First-principles data

| Formula | Space group | Case | Functional | Remark | Result |
|---|---|---|---|---|---|
| monoclinic arsenic(III) selenide | P21/c | substitutional S impurity at the Se site (site 1 of 3), 1 in every 24 substituted | r²SCAN+D3(BJ) | - | a 4.343 angstrom; b-axis length 9.971 angstrom; cell parameter along the c axis 12.77 angstrom; average distance from the impurity site to the 2 nearest atoms 2.264 angstrom; volumetric strain based on volume per atom -0.465 % |
| Sc2AsTe | R-3m | (10-10) surface, thickness t = 11.3 Å | r²SCAN | - | density of electronic states g(E) within roughly 0.2 eV on either side of the Fermi level 0.522 states/eV per atom |
| Ta6Cr5Mn | Immm | (001) surface, thickness t = 19.4 Å | HISS | doubtful: it includes the strain energy of another functional's geometry | surface energy γ 3.30 J/m2 |
| Sr2AuN | R-3m | (11-20) surface, thickness t = 7.6 Å | HSE | - | calculated VBM–CBM gap 0.91 eV |
| PdRhSe3 | R-3 | - | PET-OMAD-S (machine-learned potential) | without LO-TO splitting | ω_max(Γ) 242 cm^-1 |
| Ag2Al2SSe3 | C2 | (100) surface, thickness t = 16.3 Å | rVV10 | - | ionisation energy 6.27 eV |
| BeCd3Se4 | P-43m | - | HSE | - | a 5.885 angstrom; density 5.394 g cm⁻³; average nearest-neighbour interatomic distance 2.417 angstrom; average distance between each Se atom and its closest neighbour 2.276 angstrom |
| VMo2 | Cmcm | (110) surface, thickness t = 12.0 Å | r²SCAN+SOC | - | surface energy γ 3.49 J/m2 |